- NbO5V (#10): PBE volume 16 Å³ per atom